* wurtzite AlN [P63mc], Hf on Al's site next to a vacancy of Al, charge +1, spin 3/2, about Cs symmetry: r²SCAN on HSE06 geometries (remark: the ground state is unsure) net spin on all the Al atoms 0.01 electrons, net spin on all the Hf atoms 0.00 electrons, net spin on all the N atoms 2.99 electrons
* glassy Ga2O3, O atom (bonded to 3 Ga; 2.56 Å from the defect) at an O vacancy (charge 0; the missing O was bonded to 3 Ga; nearest metals Ga at 1.7 Å, Ga at 1.7 Å, Ga at 2.1 Å, Ga at 3.1 Å and Ga at 3.2 Å): r2SCAN meta-GGA (remark: not checked against measurements; a learned potential made the glass; with the core hole its sign may differ) initial-state O 1s binding-energy shift (relative to its element's mean in the defect-free film) -0.34 eV, initial-state O 1s binding-energy shift (relative to the same atom without the defect) 0.37 eV
* alpha-aluminium oxide, Ni dopant on an Al site, charge -2, spin 1/2, about C1 symmetry, nucleus: O with 3 Al at 1.79 to 1.90 Å and 1 Ni at 2.24 Å, 2.24 Å from the atom with the most spin: r²SCAN on HSE06 geometries (remark: in a test radical the isotropic part was over 25% off the all-electron value) isotropic ¹⁷O hyperfine coupling a -29.3 MHz, axial ¹⁷O hyperfine coupling b (A∥ = a + 2b) -4.94 MHz
* gas-phase insertion SiH(N(CH3)2)3 + SiCl2 → CH3N(CH3)Si(N(CH3)2)(SiHCl2)N(CH3)CH3: transition-state theory with Eckart tunneling on ωB97M-V//ωB97X-D3(BJ) (remark: this method missed its lab check on rates; may be far slower at low pressure) log10 of the reaction probability per collision (100 °C, high-pressure limit) -11.2, log10 of the reaction probability per collision (200 °C, high-pressure limit) -10.1, log10 of the reaction probability per collision (300 °C, high-pressure limit) -9.4, log10 of the reaction probability per collision (400 °C, high-pressure limit) -8.8
* cadmium(II) telluride, Al interstitial defect: r²SCAN+rVV10 Bader charge of the Al atom (defect charge +3) 1.99 e
* fluorinated monoclinic HfO2(001) with 7.6 bridging fluorine atoms per nm², after adsorbing 7.6 HF molecules per nm², removal of one surface atom as H2O(g), cell area 1.05 nm²: r²SCAN+rVV10 (remark: not checked against measurements; a rebuilt layer, which a real surface needn't reach; an upper bound; the starting surface has a lower form) removal energy (at the easiest site found, with any ligands taken from the surface) 1.15 eV
* zirconium disilicide [Cmcm], Ta diffusing by the vacancy mechanism, on Zr's site, paired with a Zr vacancy, axes c < a < b: RPBE on r²SCAN geometries (remark: not checked against measurements; activation energies built on it missed their lab check) migration barrier (within the (010) plane) 4.99 eV, upper bound on the migration barrier (in all three dimensions) 5.62 eV, top of the highest hop in which the guest moves (above the lowest guest-vacancy pair) 4.99 eV
* hexagonal 2H-MoTe2 (P63/mmc) with Te sites 2.08% occupied by Sb (5.4×10²⁰ dopants/cm³), layered bulk, periodic dopants (q = 0), undoped r2SCAN+rVV10 cell, w/o SOC: HSE06 on r²SCAN+rVV10 geometries (remark: this method missed its lab check) theoretical change in the band gap on doping (between the host-like band edges) -0.099 eV
* a-In-Ga-O (cation ratio In:Ga = 2:1), In atom (bonded to 6 O; 3.89 Å from the defect) at an O vacancy (charge 0; the missing O was bonded to 4 In; nearest metals In at 1.6 Å, In at 2.2 Å, In at 2.2 Å, In at 2.6 Å and In at 3.6 Å): LAK on r²SCAN geometries (remark: such values missed their lab check, which had only other elements; a learned potential made the glass) quadrupole coupling C_Q of ¹¹⁵In -114 MHz
* amorphous mixed oxide of indium, gallium and zinc in the atomic proportions 2:1:3, Zn atom (bonded to 4 O; 2.14 Å from the defect) at an O vacancy (charge +2; the missing O was bonded to 3 In and 1 Zn; nearest metals Zn at 2.1 Å, In at 2.2 Å, In at 2.4 Å, In at 2.6 Å and In at 3.5 Å): r2SCAN meta-GGA (remark: not checked against measurements; a learned potential made the glass; includes a lasting rearrangement of the glass; without the cell's charged background, about 0.2 eV higher per unit of positive charge; with the core hole its sign may differ) initial-state Zn 1s binding-energy shift (relative to its element's mean in the defect-free film) 0.34 eV, initial-state Zn 1s binding-energy shift (relative to the same atom without the defect) 0.20 eV
* gallium mononitride, Be-P pair (Be_Ga–P_N), charge 0, spin 1/2, about Cs symmetry, nucleus: N with 1 Be at 1.73 Å and 3 Ga at 1.96 to 1.97 Å, 2.99 Å from the atom with the most spin, mean of 2 alike: r²SCAN on HSE06 geometries (remark: in a test radical the isotropic part was over 25% off the all-electron value) isotropic ¹⁴N hyperfine coupling a 12.2 MHz, axial ¹⁴N hyperfine coupling b (A∥ = a + 2b) 4.05 MHz
* AlSc [Pm-3m], Sn diffusing by the vacancy mechanism, substitutional on the Al site, paired with V_Al: RPBE on r²SCAN geometries (remark: the same calculation in r2SCAN missed its lab check; the whole cell distorts, so it may depend on the cell's size; an upper bound) activation energy of diffusion at a fixed vacancy concentration 2.20 eV
* formation of CH3COOH and Si(OH)(GeH3)(SiH3)(OGeH3) from CH3C(O)OOH and Si(OH)(GeH3)2(SiH3) in aqueous solution, 1 M in pure H2O, no dissociation, no explicit solvent waters: r²SCAN-D4/SMD//B3LYP-D4 (remark: checked against only a few measurements) Gibbs energy of reaction at 25 °C -427.6 kJ/mol
* Si2H6/In0.5Ga0.5As(110), clean surface, coverage 0.69 × 10¹⁴ cm⁻², molecular state: ωB97M-V//r²SCAN+rVV10 (remark: the same calculation in r2SCAN+rVV10 missed its lab check; the alloy is an ordered stand-in) adsorption energy (negative if bound) -0.67 eV
* indium gallium zinc oxide [P2/m], N-W pair (N_O–W_In), Ga and Zn ordered in rows, charge +1, spin 1/2, on the In site with 6 O at a mean 2.19 Å and the O site with 1 Ga and 3 In at a mean 2.15 Å, about Cs symmetry, nucleus: O with 1 Ga at 1.96 Å and 3 In at 2.18 to 2.22 Å, 4.09 Å from the atom with the most spin, mean of 2 alike: DD-PBE0 on HSE06 geometries (remark: sensitive to the k-mesh) isotropic ¹⁷O hyperfine coupling a -7.24 MHz, axial ¹⁷O hyperfine coupling b (A∥ = a + 2b) -1.20 MHz, quadrupole coupling eQVzz/h of ¹⁷O -1.53 MHz, net spin on the atom (in its Voronoi cell) 0.007 electrons
* monoclinic ZrO2(-111) hydroxylated to 4.5 bridged OH groups/nm², surface Zr atom (bonded to 6 O, and to I of the adsorbate; 1.7 Å below the adsorbate-free surface's top heavy atom) beside reacted HI (split into I (on Zr) and H (on O)), coverage = 0.75/nm2: r²SCAN ΔSCF on r²SCAN+rVV10 geometries (remark: its lab check passed, but had no case like this; its calibration, in a metal, may not carry over; other products may be lower; less sure for a transition metal in a compound) core-level Zr 3d5/2 binding energy (from the vacuum level of the adsorbate-free surface, calibrated to one measured line) 186.14 eV
* single nickel atom on the (111) face of gold: r²SCAN+rVV10 (remark: this method missed its lab check on barriers) hopping diffusion barrier in the easiest direction 0.108 eV, barrier for exchange with a surface atom 0.684 eV
* an extra Sb atom in amorphous SiBCN with 8% H, charge +4, mean over cells' lowest sites: r2SCAN meta-GGA (remark: the glass is a bond-switching model; the guest binds to a flaw of the glass in some cells) Bader charge of Sb 1.16 e, net spin moment 1 μB
* reaction Ni(EtCp)2* → Ni(cyclo[C(CHCH3)CHCHCHCH])(EtCp)* + H* on Ni/Si-terminated NiSi(111) precovered with 7.8 Ni per nm², A = 1.54 nm²: optB88-vdW//rev-vdW-DF2 (remark: the same calculation in rev-vdW-DF2 missed its lab check on clean surfaces' barriers) energy of the transition state relative to the gas-phase reactant -1.94 eV
* bare (100)-oriented MgO surface, ordered monolayer of the thiol C6H6S (R-SH → RS* + H*, R = phenyl, H* on a surface anion), 4.55 × 10¹⁴ molecules/cm², 2 per cell: BEEF-vdW on rev-vdW-DF2 geometries (remark: this kind of calculation missed its lab check; such changes were mostly too negative; protons moved, so the layer isn't quite the equation's product) change in work function on coating (the step in the vacuum level, with no band bending) 0.57 eV
* gas-phase oxidative addition Rh(EtCp) + GeH4 → RhH(EtCp)(GeH3): r²SCAN-D4//ωB97X-D3(BJ) (remark: the same calculation in ωB97M-V missed its lab check on transition metals' reaction enthalpies; a species has a lower isomer) reaction enthalpy at 298 K -206.6 kJ/mol
* single fluorine atom on the (0001) face of zirconium: r²SCAN+rVV10 (remark: not checked against measurements; the slab's magnetism may be an artefact) adsorption energy from the free atom (negative if bound) -6.680 eV
* product complex (PC) for the ligand exchange Nb(CH3)Cl4(g) + Al(CH3)3(g) → Nb(CH3)2Cl3(g) + Al(CH3)2Cl(g), 2S+1 = 1: ωB97X-D3(BJ) Al-Cl distance (bond that the reaction forms) 2.28 Å, Al-Cl Mayer bond order (bond that the reaction forms) 0.62
* Ga substituting for W in amorphous Ru46W28N26, averaged over the different sites: r2SCAN meta-GGA (remark: not checked against measurements; a learned potential made the glass; only 2 sites gave a value) substitution energy (against bulk Ga and bulk W) 0.66 eV